Simulation summary

1. RuPdGeSi (Pmn2_1, #31), (010) surface, d_slab = 11.3 Å: DFT-PBEsol surface energy per unit area 2.20 J/m2
2. MgYAlGe2 (P3m1, #156), (11-20) surface, d_slab = 8.5 Å: PET-OMat-S (machine-learned potential) surface energy per unit area 0.89 J/m2
3. YFeF6 (Fm-3m), (110) surface, 8.7 Å film: LDA+U (remark: doubtful: it includes the strain energy of another functional's geometry) surface energy per unit area 1.33 J/m2
4. TiSi (Cmmm, #65), (100) surface, d_slab = 16.2 Å: DFT (r2SCAN) surface energy per unit area 1.59 J/m2
5. Ga2AlBAs4 (Cm, #8), (010) surface, d_slab = 5.7 Å: DFT-PBEsol surface energy per unit area 0.75 J/m2
6. CaY2Ag6 (P6/mmm, #191), (10-10) surface, d_slab = 14.0 Å: r²SCAN+SOC (remark: doubtful: it includes the strain energy of another functional's geometry) surface energy per unit area 1.10 J/m2
7. Ag2Cu7 (P-31m, #162), (11-20) surface, d_slab = 9.1 Å: DFT (r2SCAN) surface energy per unit area 1.40 J/m2
8. TaWMo2 (Immm, #71), (010) surface, d_slab = 9.0 Å: r²SCAN+SOC surface energy per unit area 3.09 J/m2